DFT results

At the r2SCAN meta-GGA level, B in an interstitial site of the (114) symmetric tilt grain boundary about [1-10] in C11b WSi2 (minimum-energy interstitial configuration, one solute per 0.82 nm²) (remark: not checked against measurements) shows a segregation energy from an interstitial site in bulk WSi2 (negative if bound) of -2.25 eV.